At the HSE06//r²SCAN+rVV10 level, the removal of one surface atom as GeBr2(g) on Ge(111), with one H on each top Ge atom, after replacing 7.2 H per nm² by Br (1.25 nm² cell) (remark: not checked against measurements; an upper bound) shows an E_removal (easiest site found, any ligands from the surface) of 3.34 eV.